{"compound": "Mg3TeSe2", "space_group": "Cc, no. 9", "system": "(0 1 0) facet, outermost layer MgTeSe, subsurface Mg, from the bulk band edges", "method": "HSE06", "ionization potential [eV]": 6.60}
{"compound": "ordered Sr2.5Ca0.5AlO4F", "space_group": "Fmm2, no. 42", "system": "Sr monovacancy (V_Sr), Wyckoff 8d, x = 0.17, y = 0, z = 0.34, optimal growth conditions for forming this defect", "method": "r²SCAN with HSE06 band edges", "remark": "further charges may be stable", "E_form (E_F at midgap) [eV]": -0.76}
{"compound": "ferroelectric LiNbO3", "system": "Cr atom occupying a Li lattice site (Cr_Li)", "method": "r²SCAN with HSE06 band edges", "remark": "further charges may be stable", "luminescence band width at 300 K for capture of an electron by the defect with charge +3 [eV]": 0.68}
{"compound": "PtTiS4", "space_group": "C2/m", "method": "r²SCAN+rVV10", "calculated energy band gap of an isolated layer [eV]": 0.76, "calculated lowest single-layer direct bandgap [eV]": 0.84, "calculated E_g (monolayer, with SOC) [eV]": 0.77}
{"compound": "ferroelectric orthorhombic HfO2", "system": "Y atom occupying a Hf lattice site (Y_Hf)", "method": "r2SCAN", "(0/−1) acceptor level above the valence band [eV]": 0.01}
{"compound": "Sr3Zr2O7", "space_group": "I4/mmm, no. 139", "system": "(1 1 0) facet, outermost layer a half layer of O, subsurface Sr3Zr2O3, from the bulk band edges", "method": "HSE06", "ionization potential [eV]": 6.53}
{"compound": "AgP2", "space_group": "P2_1/c, no. 14", "system": "(1 0 -1) facet, outermost layer P, subsurface P and Ag", "method": "r2SCAN", "outward relaxation of surface P atoms relative to the slab center [Å]": 0.13}
{"compound": "β-MgMoO4", "system": "Cl atom occupying an O lattice site (Cl_O), Wyckoff position 8j (0.14, 0.36, 0.61)", "method": "r²SCAN with HSE06 band edges", "emission FWHM at 300 K for hole capture in charge state 0 [eV]": 0.65}